DFT results

Compound  System  Method  Remark  Result
amorphous InGaZnO_x (In/Ga/Zn molar ratio 1/1/2)  O atom (bonded to 1 In and 2 Ga; 2.79 Å from the defect) at interstitial H (charge +1; as a hydroxyl; nearest metals Zn at 2.3 Å, Ga at 2.4 Å, Ga at 2.7 Å, Zn at 2.9 Å and Zn at 3.1 Å)  LAK on r2SCAN geometries  such values missed their lab check; a learned potential made the glass; includes a lasting rearrangement of the glass  ¹⁷O quadrupole coupling constant (C_Q) 4.94 MHz
a-InGaZnO4 cooled at a rate of 3 × 10¹² K/s  O atom (bonded to 1 Ga and 3 Zn at 1.85 to 2.12 Å), defect-free, quenched sample 7  HSE06 on r2SCAN geometries  such values missed their lab check; a learned potential made the glass  ¹⁷O quadrupole coupling constant (C_Q) 1.54 MHz
amorphous In-Ga-Zn oxide (In:Ga:Zn = 1:4:1)  O atom (bonded to 2 In and 1 Ga; 3.01 Å from the defect) at an O vacancy holding one H (charge +1; as H on metal; the missing O was bonded to 1 In and 2 Ga; nearest metals Zn at 2.0 Å, In at 2.3 Å, Ga at 2.7 Å, Ga at 3.1 Å and Ga at 3.4 Å)  r2SCAN meta-GGA  such values missed their lab check; a learned potential made the glass; includes a lasting rearrangement of the glass  ¹⁷O quadrupole coupling constant (C_Q) 5.39 MHz; electric field gradient asymmetry parameter 0.71
amorphous In2O3  O atom (bonded to 4 In at 2.13 to 2.29 Å), defect-free, quenched sample 4  HSE06 on r2SCAN geometries  such values missed their lab check; a learned potential made the glass  ¹⁷O quadrupole coupling constant (C_Q) -2.34 MHz